DFT results

| Formula | Space group | System | Theory | Result |
|---|---|---|---|---|
| Ta2Nb2CN3(11-20) | P-3m1, trigonal | 7.7 Å film | PBEsol | calculated energy gap 0.00 eV |
| BaPdZnSb2 (barium palladium zinc antimonide) | P4/nmm, tetragonal | (110) face, 9.5 Å film | r2SCAN | N(E) within ~0.2 eV of E_F 0.384 states/eV per atom |